Calculated properties

1. orthorhombic Mn3Co2PtNi2 (Fmm2), biaxially strained by -2.4% in the (001) plane: PBEsol (remark: doubtful) near-Fermi-level density of states (DOS, window half-width ≈ 0.4 eV) 1.157 states/eV per atom, highest spin moment of any atom 2.713 Bohr magnetons, energy relative to the unstrained structure 15.91 meV/atom, average in-plane normal stress (+ tensile, − compressive) -9.821 GPa
2. orthorhombic CaPbCu4O6 (Pmm2): PBEsol formation energy per atom -1.1 eV/atom
3. Ni3InSnS2 (R-3m), +1.5% biaxial strain in the (0001) plane, other dimensions held: HSE06 calculated E_g 0.0 eV
4. tetragonal CsZnBi (P4/nmm): PET-MAD-S 1.6 (machine-learned potential) (remark: without LO-TO splitting) highest-frequency Γ mode without LO–TO splitting 150 cm-1
5. tetragonal Ti3MnPd4 (P4/mmm), biaxially strained by -0.8% in the (001) plane: r2SCAN near-Fermi-level density of states (DOS, window half-width ≈ 0.2 eV) 0.541 states/eV per atom, energy relative to the unstrained structure 1.040 meV/atom, average in-plane normal stress (+ tensile, − compressive) -1.431 GPa
6. tetragonal MgCd4O5 (I4/m), uniaxial [100] strain of +2%, laterally clamped: r2SCAN (remark: doubtful: two programs disagree under PBEsol) energy relative to the unstrained structure 3.013 meV/atom
7. orthorhombic SnGe3S4 (Pmmm), pressurized to 1.5 GPa: r²SCAN+rVV10 near-Fermi-level density of states (DOS, window half-width ≈ 0.2 eV) 0.026 states/eV per atom
8. Ba2ZnTeO6 (R-3m): mBJ conduction-band effective mass 0.48 m₀